Crystal  Symmetry  Case  Method  Remark  Result
KAgO2  Pmmm  -2% biaxial strain in the (001) plane  HSE  -  CBM effective mass 0.71 m_e
Pd2La  Fd-3m, #227  -  GGA-PBEsol  doubtful: two programs disagree under PBEsol  D(E) averaged from about 0.2 eV below to about 0.2 eV above E_F 0.485 states/eV per atom